Within HSE06-D3(BJ)//r²SCAN+rVV10, the etch step (*N)2TiF2 + H2O(g) → (*N)TiF2(OH) + *NH (H2O breaking the Ti-N back bond; once the site has reacted with 1 HF; Ti in place of the reacting Si atom; the site also has a dative bond to *NH2) on β-Si3N4(0001) slab capped with 6.0 NH2/nm² and 6.0 NH/nm² (1.50 nm² supercell) (remark: not checked against measurements) is found to have an energy change on adsorption of the intact reactant (negative if bound) of -0.49 eV and an energy change on forming the product from the separated reactants of -0.11 eV. The reaction H(g) + Cl* → HCl(g) (abstraction by a radical) at a surface Si atom on Si(001)-(2×1):Cl at an in-plane strain of +3.0% (surface cell area 2.51 nm²) was studied in HSE06-D3(BJ)//r²SCAN+rVV10 (remark: not checked against measurements), where its energy of adsorption before reaction, with negative values for bound states equals -0.02 eV, its energy change on going from the separated reactants to the separated products equals -0.34 eV, its pre-desorption reaction energy, from separated reactants to adsorbed products equals -0.60 eV and its desorption energy of the gas-phase product equals 0.26 eV. The reaction O-SiH2(NEt2)* + NH2 → O-SiH(NEt2)* + NH3 (hydrogen abstraction by a radical; following O-H* + SiH2(NEt2)2 → O-SiH2(NEt2)* + HNEt2; the grafted Si is bonded to one O of the surface) on α-cristobalite SiO2(101) at a hydroxyl coverage of 4.9 nm⁻² (one OH per silanol Si) (1.63 nm² surface cell) was studied in HSE06-D3(BJ)//r²SCAN+rVV10 with a CCSD(T) cluster correction (remark: not checked against measurements; no other adsorption site was searched), where its energy change on reactant adsorption (adsorbed minus separated) equals -0.35 eV. Within HSE06-D3(BJ)//r²SCAN+rVV10, the reaction SiH2Cl2(g) → SiH2Cl* + Cl* (dissociative adsorption) at two neighbouring rebonded atoms at a step's foot (bare Ge and bare Ge) on otherwise H-saturated Si(001)(2×1) containing rebonded SB steps (surface cell area 4.73 nm²) (remark: not checked against measurements) is found to have an energy of adsorption before reaction, with negative values for bound states of -0.61 eV and an E(product) − E(separated reactants) of -2.10 eV. Within rev-vdW-DF2//r²SCAN+rVV10, the ligand transfer F* + Al(CH3)3 → CH3* + AlF(CH3)2, which hands CH3 to a top Zn atom (originally bonded to 4 F and 1 O) on fluorinated (10-10)-oriented wurtzite ZnO, fluorine areal density 11.9×10¹⁴ cm⁻² (surface unit cell of 1.34 nm²) (remark: not checked against measurements; the surface is metastable, as it has a lower form) is found to have an energy of adsorption before the reaction step (negative if bound) of -0.98 eV, an energy change of reaction, separated reactants to products after desorption of -0.60 eV, an energy of the adsorbed product state with respect to the separated reactants of -1.85 eV, a desorption energy of the volatile product of 1.26 eV and a ΔE (separated reactants → separated products, most stable surface structure found) of -0.83 eV. The etch step CCl4(g) → CCl3 (near the surface, with no covalent bond to it) + Cl (on 1 Zr), where the CCl3 is held as a cation (CCl4 breaking its C-Cl bond) on pristine monoclinic ZrO2(-111) (surface unit cell of 1.33 nm²) was studied in HSE06-D3(BJ)//r²SCAN+rVV10 (remark: not checked against measurements), where its energy of adsorption before the reaction step (negative if bound) equals -0.88 eV and its energy of the product relative to the separated reactants equals 0.31 eV. The reaction C2H2(g) → C2H2* (addition to dangling bonds; one C atom bonds to each site) at two neighbouring top atoms (bare C and bare C) on diamond (111) (H-terminated apart from the reacting site) (surface cell area 0.88 nm²) was studied in rev-vdW-DF2//r²SCAN+rVV10 (remark: not checked against measurements; a structure isn't fully relaxed; its electronic state is in doubt), where its energy of adsorption before reaction, with negative values for bound states equals -0.22 eV and its E(product) − E(separated reactants) equals -4.52 eV. The etch step *HfBr3 + HBr(g) → *HfBr3-Br + H (on 1 O) (HBr splitting its H-Br bond; once the site has reacted with 3 HBr) on clean a-HfO2 (surface unit cell of 1.19 nm²) was studied in RPBE//r²SCAN+rVV10 (remark: not checked against measurements; one patch of a glass that a learned potential made), where its energy of adsorption before the reaction step (negative if bound) equals 0.12 eV.